Simulation summary

HISS run on V_O + H near the interface of a-SiO2 on a-InGaZnO4, a-InGaZnO4 side of interface 1, d = 1.3 Å (remark: one site in one model; one charge is only metastable; the glass itself may hold the carrier; the passivant doesn't stay bonded at the defect; includes a wider rearrangement of the stack; the same calculation in HSE06 missed its lab check) finished: (+3/+2) charge transition level above the VBM of amorphous InGaZnO4 = 3.91 eV